First-principles data

According to r2SCAN+D3(BJ), sulfur-site selenium (site 1 of 2) in In3Ga3S2Te4 (space group Cm, monoclinic) (1-in-6 replacement) has a lattice constant a of 18.83 Å, a lattice constant b of 4.019 Å, a lattice constant c of 10.36 Å, a mean distance from the doped site to its 3 nearest neighbours of 2.584 Å and a change in volume per atom of 0.655 %.

According to PBEsol, chlorine-site sulfur (2-fold site) in H8CdCuO4Cl4 (space group P-1, triclinic) (1-in-12 replacement) has a lattice constant a of 3.968 Å, a lattice constant b of 7.008 Å, a lattice constant c of 8.310 Å, a mean distance from the doped site to its nearest neighbour of 2.257 Å and a change in volume per atom of -1.219 %.

According to r²SCAN, Ga substituting for Fe (15-fold site) in Fe5Si3 (space group P63/mcm) (1 in 20) has a lattice constant a of 6.728 Å, a lattice constant c of 4.646 Å, a mean distance from the doped site to its 15 nearest neighbours of 2.804 Å and a change in volume per atom of 0.478 %.

At the r²SCAN level, Ge substituting for Ga (9-fold site) in CaAg6Ga4 (space group P-6m2) (1 in 12) shows a lattice constant a of 7.427 Å, a lattice constant c of 4.316 Å, a mean distance from the doped site to its 9 nearest neighbours of 2.715 Å and a change in volume per atom of 0.252 %.